Calculated properties

[HSE06+SOC] ZnCdSe (Zn fraction 0.375)/MgSSe (Se fraction 0.0625) heterostructure, pseudomorphic on InP(001): barrier height for electrons going from Zn0.375Cd0.625Se to MgS0.9375Se0.0625 = 1.25 eV, barrier height for holes going from Zn0.375Cd0.625Se to MgS0.9375Se0.0625 = 1.24 eV, calculated energy gap of Zn0.375Cd0.625Se = 1.62 eV, calculated energy gap of MgS0.9375Se0.0625 = 4.12 eV
[r2SCAN+rVV10] P41212 Ti5Si4(001) on Fm-3m SrS(100): d_min (film–substrate) = 2.46 Å, interfacial dipole energy = 1.52 eV
[r2SCAN] cubic ZrC: shear elastic modulus = 172 GPa, Young's modulus = 413 GPa; vs measured: shear modulus = 178 GPa (B1, 300 K), Young's modulus = 414 GPa (cubic)
[r2SCAN+rVV10] Pm-3m TmAu(111) on Fm-3m Cu(111): work of separation = 2.64 J/m², d_min (film–substrate) = 2.58 Å, work function difference (TmAu minus Cu) = -1.27 eV